First-principles data

r2SCAN+rVV10 gives C₆H₆AgLiN₄ in #14 a ratio of bulk to shear moduli (K/G) of 2.64, a longitudinal sound velocity of 3.08 km s⁻¹, a transverse acoustic velocity of 1.55 km s⁻¹, an average speed of sound of 1.74 km s⁻¹, a characteristic Debye temperature Θ of 224 K and a minimum lattice thermal conductivity of 0.65 W/(m K).
r²SCAN gives Sc₃Au₂Zn₂ in #65 an elastic constant C44 of 30.0 GPa, an elastic constant C55 of 59.7 GPa and an elastic constant C66 of 52.4 GPa.
r²SCAN gives Rb3Cd2SnF9 in P-3m1 a hole effective mass mh* in the (001) plane of 1.3 m0 and an effective hole mass along the crystallographic c axis of 2.4 m0.
r2SCAN+U gives Fe₃TiSn₂(PO₄)₆ in #146 an in-plane electron effective mass m*ab of 21 m0.
HSE06 predicts that C₅H₃AgO₃ in #14 has a calculated bandgap of 3.93 eV.
r²SCAN gives the 189Os Mössbauer spectrum of K₃Sr₂OsO₆ in #12 a δ(Os) relative to the ¹⁸⁹Ir source of 0.22 mm/s.
r2SCAN with spin–orbit coupling predicts that BaAg₂GeTe₃Se in #1 has a valence-band spin splitting of 120 meV and a spin splitting of the conduction band of 84 meV.
r²SCAN gives the 99Ru Mössbauer spectrum of NbRuRhGe in #119 a Ru IS vs. Ru metal of -0.40 mm/s, a Ru quadrupole interaction eQV_zz of -0.08 mm/s, an electric field gradient Vzz at Ru of -1.01 ×10²¹ V/m² and an EFG asymmetry (Ru) of 0.00.